FePt in C2/m, (100) surface, 8.6 Å film by DFT (r2SCAN) -> net magnetic moment μ 1.81 μ_B/atom
(10-10)-oriented Au6GeBi2 surface in P-3m1, no. 164, 10.1 Å thin film by hybrid DFT (HSE06) -> N(E) within ~0.2 eV of EF 0.283 states/eV per atom
GeSi15 in Pmm2, no. 25, neutral V_Si (site 7 of 11), 32-atom host supercell, Ge-rich regime by hybrid DFT (HSE06) (remark: doubtful: it includes the strain energy of another functional's geometry) -> E_f 4.31 eV
Mg3Cd4Se2Te5 in P1, no. 1, Hg_Cd (site 1 of 4), sublattice concentration 1/8 by PET-OMat-S+D3(BJ) (machine-learned potential) -> substitutional energy 0.58 eV
Ca2Ag in Pnma, no. 62, neutral Ca_Ag, 24-atom supercell by optPBE-vdW -> N(E) within ~0.4 eV of EF 0.915 states/eV per atom
Sr2Ir2CuSi3 in Amm2, neutral Si-on-Cu antisite, 32-atom cell by hybrid DFT (HSE06) -> N(E) within ~0.4 eV of EF 0.286 states/eV per atom
V3Cr2Al in P4/mmm by DFT-LDA -> N(E) within ~0.4 eV of EF 0.911 states/eV per atom
(001)-oriented CaZnO2 surface in Pnma, no. 62, 5.3 Å thin film by TM -> calculated electronic band gap 2.46 eV
Bi2O2ClBr in P4mm, no. 99, sheet, 1L by r2SCAN+rVV10 -> EA 4.63 eV
LaNiRuGe2 in I-4m2 by SevenNet-l3i5 (machine-learned potential) -> ΔEf -0.70 eV atom⁻¹
Pd2Pt8Ag in C2/m, no. 12 by HLE17 -> calculated electronic band gap 0.00 eV
IrIn5 in I4/mcm, (100) surface, 7.1 Å film by DFT (PBEsol) -> surface energy γ 0.72 J/m^2
InAl3As3Sb in R3m, no. 160 by evGW0@PBEsol -> calculated maximum bandgap in the neighbourhood of the Fermi energy 1.148 eV, calculated E_LUMO − E_HOMO 1.148 eV
A15 Nb3Al in Pm-3n, Ag substituting for Nb, 1 in 24 by DFT (PBEsol) -> N(E) within ~0.4 eV of EF 1.047 states/eV per atom
Ba2Ag4InSn3 in C222, no. 21, Cd_Sn (5-fold site), sublattice concentration 1/9 by DFT-LDA (remark: doubtful: it includes the strain energy of another functional's geometry) -> substitutional energy 0.76 eV
(100)-oriented CoPd3 surface in I4/mmm, no. 139, 3.8 Å thin film by PBEsol+SOC -> net magnetic moment μ 0.81 μ_B/atom